[r²SCAN] cobalt aluminum silicide (Co3Al2Si3) in P-1, (001) face, terminated by a half-occupied layer of Si over Co and Si: work function φ = 4.70 eV
[r²SCAN] yttrium manganese ruthenium silicide (YMnRuSi2) in I-4m2, (103) face, terminated by a half-occupied layer of Mn over Ru: work function φ = 3.80 eV
[r²SCAN] Sc3AuGa5 in P-62m, (10-10) surface, ending in Sc over Ga: work function φ = 3.68 eV
[r²SCAN] titanium nitride (Ti3N) in R-3c, (0001) face, terminated by 3 Ti over N: work function φ = 4.56 eV
[r²SCAN] Sr2La2MgRuO8 in P-1, (012) face, terminated by 1.5 O (out of 4 O) over Sr2La2MgRuO4: work function φ = 3.42 eV
[r2SCAN+rVV10] Sb17S27 in P1, (010) surface, ending in S (out of 4 S) over Sb2S3 (out of Sb3S3) and Sb: work function φ = 5.22 eV
[r²SCAN] hexagonal trinickel nitride, (11-21) face, terminated by N over 3 Ni: work function φ = 5.23 eV
[r²SCAN] La2NiRh2 in Cmce, (001) surface, ending in La over 2 Rh: work function φ = 2.17 eV
[r²SCAN] Y5Co5Ga in Cmcm, (001) surface, ending in half a plane of Ga over Co: work function φ = 3.75 eV
[r²SCAN] Nd10Au3As8O10 in I4/m, (001) face, terminated by Nd over 4 Nd: work function φ = 3.81 eV
[r²SCAN] Sr2CaReO6 in P21/c, (001) surface, ending in O over 2 Sr: work function φ = 2.24 eV
[r²SCAN] Ti3WB4 in Pm, (100) surface, ending in Ti over B and B: work function φ = 4.06 eV
[r²SCAN] Sr-Pt compound SrPt5 in P6/mmm, (10-11) face, terminated by Pt over SrPt2: work function φ = 4.39 eV
[r²SCAN] La-Mg-Cu compound La2MgCu2 in P4/mbm, (100) face, terminated by a half-occupied layer of Mg over Cu: work function φ = 3.29 eV
[r²SCAN] Y-Hf-Ru compound YHfRu2 in P4/mmm, (001) face, terminated by Y over Ru: work function φ = 3.27 eV
[r²SCAN] Eu-Pt-In compound EuPt4In in F-43m, (100) face, terminated by a half-occupied layer of In over 2 Pt: work function φ = 4.58 eV